DFT results

compound  theory  remark  result
YRh₂ on a Si (111) substrate  r2SCAN with HSE06 band edges  this method failed its lab check  n-SBH 0.56 eV; p-SBH 0.56 eV
TiO₂ (101) [I4₁/amd] with a NdZn (110) overlayer  r2SCAN+rVV10  this method failed a lab check: work of separation  work of separation W_sep 2.06 J/m2
Pd on AlGaAs2(001)  r2SCAN with HSE06 band edges  this method failed a lab check: a barrier's change between two contacts on one III–V crystal; this method failed a lab check: a barrier's change between two nitrides or other such compounds on Si or Ge  n-SBH 1.01 eV; p-SBH 0.73 eV
LaOF (001) with a WSe₂ (0001) overlayer  r2SCAN+rVV10  -  work of separation W_sep 0.28 J/m2; minimum atom–atom distance between film and substrate 3.00 angstrom; interface dipole (ID) -0.73 eV
ErH₂ on a Si (110) substrate  r2SCAN meta-GGA  -  specific interfacial energy 0.92 J/m2
Bi₂Se₃O₁₀ (110)/CaF₂ (111) heterojunction  r2SCAN+rVV10 with HSE06 band edges  -  VBM of Bi₂Se₃O₁₀ relative to CaF₂ 2.13 eV
SrCN₂ (112̄0) with a Fe₃C (010) overlayer  r2SCAN+rVV10  -  minimum atom–atom distance between film and substrate 2.02 angstrom; interface dipole (ID) 1.80 eV
In (101) bonded to Ta-ended tungsten carbide-structured TaN (101̄2)  r2SCAN+rVV10  -  work of separation W_sep 2.77 J/m2; work of adhesion (capped at twice the metal surface energy) 1.03 J/m2; wetting angle 0 °; equilibrium interfacial distance d0 2.08 angstrom
Sr₂Sn (001)/LaBr₃ (101̄1) heterojunction  r2SCAN+rVV10 with HSE06 band edges  -  VBM of Sr₂Sn relative to LaBr₃ 3.77 eV; CBM of Sr₂Sn relative to LaBr₃ -0.11 eV
Pm-3m LuPd(100) on C2/m Zn2V2O7(111)  r2SCAN+rVV10  -  minimum atom–atom distance between film and substrate 2.06 angstrom; interface dipole (ID) -1.58 eV
P6/mmm LaCu2(0001) on P6/mmm Li3N(10-10)  r2SCAN+rVV10  -  minimum atom–atom distance between film and substrate 1.91 angstrom; interface dipole (ID) 1.95 eV
Ir(111) on Zr-ended SrZrO3(101) (orthorhombic perovskite structure)  r2SCAN+rVV10 with HSE06 band edges  -  n-SBH 2.48 eV
PbSe (100)/ZnTe (100) heterojunction, fit 2  r2SCAN+rVV10 with HSE06 band edges  this method missed its lab check  VBM of PbSe relative to ZnTe 0.00 eV; CBM of PbSe relative to ZnTe -1.73 eV
c-BN (110)/LiO (101̄2) heterojunction  r2SCAN+rVV10 with HSE06 band edges  -  VBM of BN relative to LiO -0.39 eV; CBM of BN relative to LiO 1.05 eV
PaAs (100) with a CoGa₃ (100) overlayer  r2SCAN+rVV10  -  work of separation W_sep 1.91 J/m2; minimum atom–atom distance between film and substrate 2.35 angstrom; contact potential Vc 1.01 eV
GdNbO₄ (110)/BAs (110) heterojunction  r2SCAN+rVV10 with HSE06 band edges  4f levels left out  VBM of GdNbO₄ relative to BAs -2.34 eV; CBM of GdNbO₄ relative to BAs 1.09 eV
Mo₀.₅W₀.₅Se₂/PtSe₂ vdW heterojunction  HSE06 with r2SCAN's spin-orbit shift  -  calculated bandgap of PtSe₂ 1.741 eV; calculated bandgap of Mo₀.₅W₀.₅Se₂ 1.759 eV
β-Ga₂O₃/β-Al₁.₅Ga₀.₅O₃ heterostructure, coherently strained to (2̄01)-oriented β-Al₁.₂₅In₀.₂₅Ga₀.₅O₃  a dielectric-dependent hybrid + spin-orbit coupling  -  CBM of β-Al₁.₅Ga₀.₅O₃ relative to β-Ga₂O₃ 1.230 eV; calculated bandgap of β-Ga₂O₃ 5.153 eV; calculated bandgap of β-Al₁.₅Ga₀.₅O₃ 6.774 eV
R-3m NaInSe2(10-14) on P21/c As2Se3(010)  r2SCAN+rVV10  -  work of separation W_sep 0.34 J/m2; minimum atom–atom distance between film and substrate 2.98 angstrom; interface dipole (ID) -0.20 eV
WSeS/WS₂ vdW heterojunction  r2SCAN+rVV10 with HSE06 band edges  -  CBM of WSeS relative to WS₂ -0.193 eV
SrVO₃ on a 6H-SiC (0001) substrate  r2SCAN meta-GGA  -  specific interfacial energy -2.34 J/m2
Co(0001) on K-ended KMgF3(001) (cubic perovskite structure)  r2SCAN+rVV10  this method failed a lab check: a work of adhesion's change between two substrates  work of separation W_sep 0.32 J/m2; work of adhesion (capped at twice the metal surface energy) 0.32 J/m2; wetting angle 151 °
PtSi (100)/CaSO₄ (100) contact  r2SCAN+rVV10 with HSE06 band edges  this method failed a lab check: a barrier's change between two metals on one substrate  n-SBH 3.65 eV; p-SBH 4.57 eV
I4/mmm Pa(110) on Fd-3m MgAl2O4(111)  r2SCAN+rVV10  -  minimum atom–atom distance between film and substrate 2.34 angstrom; interface dipole (ID) 3.50 eV
GaSb (110) with a TlSbTe₂ (101̄4) overlayer  r2SCAN+rVV10  -  work of separation W_sep 0.64 J/m2; minimum atom–atom distance between film and substrate 2.70 angstrom; interface dipole (ID) -0.30 eV
Ca₃PN (110) with a Bi₂Al₄O₉ (100) overlayer  r2SCAN+rVV10  -  work of separation W_sep 2.11 J/m2; minimum atom–atom distance between film and substrate 2.09 angstrom; interface dipole (ID) 0.33 eV
Pd(111) on OsO2(101) (rutile structure)  r2SCAN+rVV10  -  work of separation W_sep 2.19 J/m2; work of adhesion (capped at twice the metal surface energy) 2.19 J/m2; wetting angle 81 °; equilibrium interfacial distance d0 1.81 angstrom
bcc W (110) with a trigonal GeO₂ (101̄0) overlayer  r2SCAN+rVV10  an idealized interface; this method failed its lab check  inverse interface capacitance 1/Ci (ions relaxed) -0.9 m²/F; additional equivalent oxide thickness (EOT) including ionic relaxation -0.3 angstrom
fcc Co (110)/SrN₆ (011) contact  r2SCAN+rVV10 with HSE06 band edges  this method failed a lab check: a barrier's change between two metals on one substrate  n-SBH 2.62 eV; p-SBH 2.29 eV
Ta (110) bonded to baddeleyite-structured HfO₂ (111)  r2SCAN+rVV10  -  equilibrium interfacial distance d0 1.37 angstrom
PbHfO₃/SrZrO₃ heterostructure, coherently strained to (001)-oriented PbHfO₃  a dielectric-dependent hybrid + spin-orbit coupling  -  VBM of PbHfO₃ relative to SrZrO₃ 1.219 eV; calculated bandgap of PbHfO₃ 3.484 eV; calculated bandgap of SrZrO₃ 5.925 eV
β-In₀.₂₅Ga₁.₇₅O₃/β-Al₁.₂₅In₀.₅Ga₀.₂₅O₃ heterostructure, coherently strained to (010)-oriented β-Ga₂O₃  a dielectric-dependent hybrid + spin-orbit coupling  this method failed a lab check: barrier for holes  VBM of β-In₀.₂₅Ga₁.₇₅O₃ relative to β-Al₁.₂₅In₀.₅Ga₀.₂₅O₃ 0.114 eV